| formula | space group | case | functional | remark | result |
|---|---|---|---|---|---|
| Cr3MnO6 (001) surface | P2_1 | - | the study of adsorption in HSE06 (starting from r2SCAN's structures) | - | HSE06-calculated hydrogen adsorption energy ΔE_H -0.34 eV |
| Ti16N15 (001) surface | P4/mmm | - | the study of adsorption in HSE06 (starting from r2SCAN's structures) | - | HSE06-calculated hydrogen adsorption energy ΔE_H 0.23 eV; HSE06-calculated nitrogen adsorption energy ΔE_N 1.20 eV; difference in adsorption energies (H minus N) at the HSE06 level -0.97 eV |
| VAuB | Cmcm | (010) surface | the study of adsorption in HSE06 (starting from r2SCAN's structures) | - | HSE06-calculated hydrogen adsorption energy ΔE_H -0.36 eV |
| Zn4Pd2Ca (100) surface | P4_2/mnm | - | the study of adsorption in HSE06 (starting from r2SCAN's structures) | - | HSE06-calculated hydrogen adsorption energy ΔE_H -0.22 eV; CO adsorption energy (HSE06) -0.77 eV; HSE06 adsorption energy difference E_ads(H) − E_ads(CO) 0.55 eV |
| GaZr4Si7 (101) surface | Imm2 | - | the study of adsorption in HSE06 (starting from r2SCAN's structures) | on one of two sides that nearly tie | HSE06-calculated hydrogen adsorption energy ΔE_H -0.76 eV; difference in adsorption energies (H minus N) at the HSE06 level 0.42 eV |
| KBaCu4S4 | Cmmm | (131) surface | the study of adsorption in HSE06 (starting from r2SCAN's structures) | - | HSE06-calculated hydrogen adsorption energy ΔE_H -0.27 eV; CH3 adsorption energy (HSE06) 0.67 eV; HSE06 adsorption energy difference E_ads(H) − E_ads(CH3) -0.93 eV |
| Zr3ScC4 (100) surface | Pm-3m | - | the study of adsorption in HSE06 (starting from r2SCAN's structures) | on one of two sides that nearly tie | HSE06-calculated hydrogen adsorption energy ΔE_H -1.57 eV |
| half-Heusler RhScTe (110) surface | - | - | the study of adsorption in HSE06 (starting from r2SCAN+rVV10's structures) | at this coverage | HSE06-calculated hydrogen adsorption energy ΔE_H -0.36 eV |
| AlHf2N MAX phase (10-10) surface | - | - | the study of adsorption in HSE06 (starting from r2SCAN's structures) | - | HSE06-calculated hydrogen adsorption energy ΔE_H -0.79 eV; HSE06-calculated nitrogen adsorption energy ΔE_N -2.00 eV; difference in adsorption energies (H minus N) at the HSE06 level 1.21 eV |
| Al4MgCaC4 (01-12) surface | P-3m1 | slab: large | the study of adsorption in HSE06 (starting from r2SCAN's structures) | - | HSE06-calculated hydrogen adsorption energy ΔE_H -0.10 eV |
| rock salt zirconium carbide (100) surface | Fm-3m | - | the study of adsorption in HSE06 (starting from r2SCAN's structures) | - | HSE06-calculated hydrogen adsorption energy ΔE_H -0.75 eV; HSE06-calculated nitrogen adsorption energy ΔE_N -0.17 eV; difference in adsorption energies (H minus N) at the HSE06 level -0.58 eV |
| Cu2SiS3 (100) surface | C2 | slab: large | the study of adsorption in HSE06 (starting from r2SCAN's structures) | at this coverage | HSE06-calculated hydrogen adsorption energy ΔE_H -0.22 eV |
| NiAs-type SnIr (10-10) surface | - | - | the study of adsorption in HSE06 (starting from r2SCAN's structures) | - | HSE06-calculated hydrogen adsorption energy ΔE_H -0.83 eV; CO adsorption energy (HSE06) -1.99 eV; HSE06 adsorption energy difference E_ads(H) − E_ads(CO) 1.16 eV |
| WZr15N16 (10-10) surface | P-6m2 | - | the study of adsorption in HSE06 (starting from r2SCAN's structures) | on one of two sides that nearly tie | HSE06-calculated hydrogen adsorption energy ΔE_H -1.04 eV; difference in adsorption energies (H minus N) at the HSE06 level 0.49 eV |
| Zn2MgO3 (10-10) surface | P31m | - | the study of adsorption in HSE06 (starting from r2SCAN's structures) | at this coverage | HSE06-calculated hydrogen adsorption energy ΔE_H 0.67 eV |
| FeCoSi2 | P21 | (100) surface | the study of adsorption in HSE06 (starting from r2SCAN's structures) | - | HSE06-calculated hydrogen adsorption energy ΔE_H -0.63 eV |
| TiCrBa4S8 (010) surface | Pmc2_1 | slab: large | the study of adsorption in HSE06 (starting from r2SCAN's structures) | - | HSE06-calculated hydrogen adsorption energy ΔE_H -0.08 eV |
| ZnCu2GeSe2S2 (010) surface | Pmn2_1 | - | the study of adsorption in HSE06 (starting from r2SCAN's structures) | - | HSE06-calculated hydrogen adsorption energy ΔE_H 1.15 eV |
| Hf30AuSbC15TeBr28 (001) surface | Cm | - | the study of adsorption in HSE06 (starting from r2SCAN's structures) | - | HSE06-calculated hydrogen adsorption energy ΔE_H -0.57 eV; OH adsorption energy (HSE06) 0.15 eV; HSE06 adsorption energy difference E_ads(H) − E_ads(OH) -0.71 eV |
| MnTi2O6 | P42/mnm | (110) surface | the study of adsorption in HSE06 (starting from r2SCAN's structures) | - | HSE06-calculated hydrogen adsorption energy ΔE_H -2.76 eV |
| Sc16Hf15WN32 | R-3m | (10-11) surface | the study of adsorption in HSE06 (starting from r2SCAN's structures) | on one of two sides that nearly tie | HSE06-calculated hydrogen adsorption energy ΔE_H -0.48 eV |
| Bi3Sr2O6 (010) surface | Imm2 | slab: large | the study of adsorption in HSE06 (starting from r2SCAN's structures) | - | HSE06-calculated hydrogen adsorption energy ΔE_H -0.67 eV |
| AlGaMo (010) surface | Cmcm | - | the study of adsorption in HSE06 (starting from r2SCAN's structures) | - | HSE06-calculated hydrogen adsorption energy ΔE_H -0.29 eV |
| WHf11Sc12N24 (10-10) surface | P-6m2 | - | the study of adsorption in HSE06 (starting from r2SCAN's structures) | on one of two sides that nearly tie | HSE06-calculated hydrogen adsorption energy ΔE_H -1.11 eV |